Simulation summary

Q: What does r2SCAN give for the Al-Co complex formed by replacing two Cu atoms with one Al and one Co in cubic copper (Fm-3m) (supercell of 108 sites, pair distance 3.57 Å, ideal sites 3.57 Å apart, 4 shared host neighbours)?
A: The minimum Co-Cu distance is 2.53 Å and the distance of the cobalt atom from its nominal lattice position is 0.00 Å.